When a surface Hf atom (bonded to 6 O, and to Br of the adsorbate; 3.1 Å below the adsorbate-free surface's top heavy atom) beside intact adsorbed SiBr4 on HfO<sub>2</sub> (amorphous, 6.7 surface OH per nm²) (adsorbed at an areal density of 0.84/nm²) is calculated with r2SCAN ΔSCF on r2SCAN+rVV10 geometries (remark: its lab check passed, but had no case like this; one small patch, and a learned potential made the glass; its calibration, in a metal, may not carry over; at best metastable, as a reacted form is lower; less sure for a transition metal in a compound), the binding energy E<sub>b</sub> of the hafnium 4f7/2 level with respect to the vacuum level of the surface without adsorbates (calibrated to one measured line) is 21.03 eV.